First-principles data

Crystal, Space group, System, Theory, Result, expt.
AlB2-type zirconium diboride, P6/mmm, -, DFT-PBEsol, "ρλ perpendicular to the c-axis 22.22 10⁻¹⁶ Ω m²; ρλ along the c-axis 25.13 10⁻¹⁶ Ω m²; Poisson's ratio (Voigt–Reuss–Hill average) 0.133; speed of sound (longitudinal, polycrystalline) 9.639 km/s; transverse elastic wave velocity in the polycrystal 6.274 km/s; Debye characteristic temperature from elastic data 948.2 K", "Poisson's ratio 0.144 (298 K), Debye temperature 585 K"
AgTi, P-3m1, -, DFT-r2SCAN, ρλ perpendicular to the c-axis 20.69 10⁻¹⁶ Ω m²; ρλ along the c-axis 16.01 10⁻¹⁶ Ω m², -
face-centered cubic titanium, -, (111) in-plane biaxial strain of -0.8%, DFT-PBEsol, ρλ perpendicular to the c-axis 5.249 10⁻¹⁶ Ω m²; ρλ along the c-axis 5.082 10⁻¹⁶ Ω m²; total energy per atom referenced to zero strain 1.324 meV atom⁻¹; ⟨σ∥⟩ (tension positive) -1.672 GPa, -